First-principles data

- one Cu adatom at the triangular-microfaceted B step of the Mg(0001) surface: r²SCAN+rVV10 (remark: the adatom is metastable, as it's lower once it enters or rearranges the surface) distance to the nearest Mg atom at the step's foot 2.47 Å, magnitude of the Hirshfeld-partitioned spin moment at the step foot 0.00 μB